Computed values

tetragonal ZrOTe (No. 129)
functional: PET-OMAD-S (machine-learned potential)
C44: 8.43 GPa
VRH Poisson's ratio: 0.288

rhombohedral CaCdO₂ (No. 166)
functional: SevenNet-l3i5 (machine-learned potential)
C44: 38.58 GPa
VRH Poisson's ratio: 0.320
longitudinal wave velocity of the polycrystalline aggregate: 5.524 km/s
transverse acoustic velocity v_T in polycrystalline form: 2.844 km/s
Debye temperature from elastic constants: 394.6 K